DFT results

| compound | case | functional | remark | result |
|---|---|---|---|---|
| reaction of adsorbed H₂O with adsorbed I to form adsorbed HI and adsorbed OH on the Si-terminated (111) facet of CoSi₂ | - | r²SCAN+rVV10//rev-vdW-DF2 | not checked against measurements | reaction energy (each species adsorbed separately) 0.89 eV |
| amorphous HfO₂ with 6.7 OH/nm² | reaction Hf(NMe2)4 → HfC8H24N4(H)* (in which the surface's O-H bond parts, with what it took from the surface in brackets; Hf(NMe2)4 = tetrakis(dimethylamido)hafnium) at a full inhibitor layer of iodoethane (bound by EtI → C2H5* + I*; 1.7 per nm²), less one molecule per cell,, 1.19 nm² cell | ωB97M-V//r²SCAN+rVV10 | not checked against measurements; one patch of a glass that a learned potential made | reaction energy (from the separated reactants to the adsorbed products) -2.55 eV |
| Langmuir–Hinshelwood step Ti(CH₃)* + H* → Ti* + CH₄* on Al-terminated Al₃Ti(110) | - | rev-vdW-DF2 | this method puts whole depositions too far uphill | reaction energy (each species adsorbed separately) 0.11 eV |
| decomposition of adsorbed Al(iPr-amd)(C₂H₅)₂ to adsorbed Al(C₂H₅)₂ and adsorbed N,N'-diisopropylacetamidinate on the CoAl(110) surface terminated by both aluminum and cobalt | iPr-amd: N,N'-diisopropylacetamidinate | r²SCAN+rVV10//rev-vdW-DF2 | this method puts whole depositions too far uphill; the slab's lower magnetic state isn't used | reaction energy (each species adsorbed separately) -0.67 eV |
| the reaction Al(N(CH3)2)(dmap)* → Al(dmap)* + N(CH3)2* on Al-terminated θ-CuAl2(001) | dmap: 1-dimethylamino-2-propoxide | optB88-vdW//rev-vdW-DF2 | this method puts whole depositions too far uphill | reaction energy (each species adsorbed separately) 0.32 eV |
| surface decomposition of SiCl₂I* to SiClI* + Cl* on the Si termination of TiSi₂(111) in the C54 phase | - | r²SCAN+rVV10//rev-vdW-DF2 | not checked against measurements | reaction energy (each species adsorbed separately) 0.09 eV |
| the reaction Al(CH3)* → Al* + CH3* on Ru(10-11) | - | r²SCAN+rVV10//rev-vdW-DF2 | this method puts whole depositions too far uphill | reaction energy (each species adsorbed separately) -0.27 eV |
| Si₂H₆* dissociation to 2 SiH₃* on Mo(110) pre-covered with 5.3 Cl atoms/nm² | 1.12 nm² cell | RPBE//rev-vdW-DF2 | not checked against measurements; an adsorbate has partly split; it may split as it lands; the layer rearranges into a higher form than its reference, and a lower one may exist | reaction energy (each species adsorbed separately) -0.73 eV |
| hydroxylated α-Al₂O₃(0001) with 15.3 bridging OH/nm² | reaction O-H* + O-ZnEt* → (O)2Zn* + C2H6 (later ligand exchange; following O-H* + ZnEt2 → O-ZnEt* + C2H6; the grafted Zn is bonded to one O and two OH of the surface), 1.37 nm² cell | rev-vdW-DF2//r²SCAN+rVV10 | not checked against measurements | reaction energy (to the separated products) 0.47 eV; reaction energy (to the adsorbed products, before desorption) 0.26 eV; desorption energy of the gaseous product 0.21 eV |
| PSG with a 1:8 P:Si atomic ratio (modeled as Si₃₂P₄O₇₄) | reaction P-O + NH3 → P-NH2 + H-O of one molecule with one P-O bond, mean over 3 typical bonds | PBE0-D3(BJ) on r²SCAN+rVV10 geometries | the same calculation in r2SCAN+rVV10 missed its lab check on reaction energies; the glass is a bond-switching model | reaction energy (from the free gas and the empty glass, negative if favourable) 0.27 eV |
| SiO₂ (amorphous, Si-CH₃ coverage 4.1 nm⁻²) | etch step (*O)3Si(CH3) + HF(g) + H2O(g) → (*O)2SiF(CH3) + *OH + H2O(g) (HF breaking the Si-O back bond, with H2O as the proton's relay), at the Si that starts bonded to O at 1.62, O at 1.64, O at 1.67 and C at 1.85 Å, whose 1.62 Å bond breaks, 1.45 nm² cell | rev-vdW-DF2//r²SCAN+rVV10 | not checked against measurements; may include the release of crowding strain; one patch of a glass that a learned potential made; one site of one small amorphous model | reaction energy (from the separated reactants to the separated products) -0.15 eV; reaction energy (from the separated reactants to the adsorbed products, before desorption) -0.66 eV |
| the reaction CH2* → CH* + H* on Ni-terminated δ-Ni2Si(100) (axes b < a < c) | - | optB88-vdW//rev-vdW-DF2 | not checked against measurements | reaction energy (each species adsorbed separately) 0.33 eV |
| CCHCHCHCCH₂CH₂CHO* → CCHCHCHCCH₂CH₂CO* + H* on Rh(111) | - | RPBE//rev-vdW-DF2 | not checked against measurements | reaction energy (each species adsorbed separately) -0.75 eV |
| Ge(110) surface with all other surface sites capped by H | reaction GeH2(g) → GeH2* (addition to dangling bonds; the Ge atom bridges the two sites) at two bonded surface atoms (bare Ge and bare Ge), 1.36 nm² cell | rev-vdW-DF2//r²SCAN+rVV10 | not checked against measurements | reaction energy (from the separated reactants to the product) -1.68 eV |
| bare TiN(111), ending in Ti | etch step XeF2(g) → F (on 3 Ti) + XeF (near the surface, with no covalent bond to it) (XeF2 breaking its Xe-F bond), 0.93 nm² cell | rev-vdW-DF2//r²SCAN+rVV10 | not checked against measurements; its electronic state is in doubt; r2SCAN+rVV10's magnetism here may be an artefact | reaction energy (from the separated reactants to the product) -5.26 eV |
| bare W(110) | reaction Si2Cl6 → Si(SiCl3)Cl2* + Cl* at a full inhibitor layer of aniline (bound by aniline → C6H6N* + ½ H2; 2.0 per nm²), less one molecule per cell,, 1.48 nm² cell | r²SCAN+rVV10 | not checked against measurements; other bonds change too | reaction energy (from the separated reactants to the adsorbed products) -4.49 eV |
| I abstraction from adsorbed SiIOC(CH₃)(CHC(CH₃)(O)), giving SiOC(CH₃)(CHC(CH₃)(O))* + I*, on Ni/Si-terminated NiSi(111) | - | RPBE//rev-vdW-DF2 | not checked against measurements; the surface itself rearranges | reaction energy (each species adsorbed separately) -0.78 eV |
| bare Cu(111) | reaction CoCp2 → CoC5H5* + C5H5* (CoCp2 = bis(cyclopentadienyl)cobalt), 0.88 nm² cell | optB88-vdW//r²SCAN+rVV10 | not checked against measurements | reaction energy (from the separated reactants to the adsorbed products, with the surface annealed) -1.17 eV |
| OH-terminated a-WO₃ (4.1 OH/nm²) as a model for tungsten native oxide | reaction O-H* + Ru(tmm)(CO)3 → O-Ru(CO)3(tmm·H)* (Ru(tmm)(CO)3 = tricarbonyl(trimethylenemethane)ruthenium) at a full inhibitor layer of acetic acid (bound by AcOH + OH* → C2H3O2* + H2O; 3.4 per nm²), 1.46 nm² cell | r²SCAN+rVV10 | not checked against measurements; one patch of a glass that a learned potential made | reaction energy (from the separated reactants to the adsorbed products) 0.26 eV |
| the reaction Ir(CH3C(O)CC(CH3)O)* → Ir* + CH3C(O)CC(CH3)O* on Ir(211) | - | rev-vdW-DF2 | this method puts whole depositions too far uphill | reaction energy (each species adsorbed separately) -0.19 eV |
| the reaction MoO(H2O)(NH)* → MoO(NH)* + H2O* on Mo/N-terminated β-Mo2N(001) | - | RPBE//rev-vdW-DF2 | this method puts whole depositions too far uphill | reaction energy (each species adsorbed separately) 0.05 eV |
| scission of chemisorbed COH into adsorbed CO and adsorbed H on CsCl-type RuSi(110) with Ru/Si termination | - | optB88-vdW//rev-vdW-DF2 | not checked against measurements | reaction energy (each species adsorbed separately) -1.30 eV |
| Si(100)-(2×1) with two H per dimer, one on each dimer atom | reaction SnCl4 → SnCl3* + Cl* (opening one of the surface's Si-Si bonds), 1.18 nm² cell | HSE06-D3(BJ)//r²SCAN+rVV10 | not checked against measurements; other bonds change too | reaction energy (from the separated reactants to the adsorbed products) -1.18 eV |
| amorphous SiO_x network with stoichiometry x = 1.75 (represented by Si₄₀O₇₀) | reaction Si-Si + H2O → Si-OH + H-Si of one molecule with one Si-Si bond, lowest found in a search over such bonds | PBE0-D3(BJ) on r²SCAN+rVV10 geometries | the same calculation in r2SCAN+rVV10 missed its lab check on reaction energies; the glass is a bond-switching model | reaction energy (from the free gas and the empty glass, negative if favourable) -0.59 eV |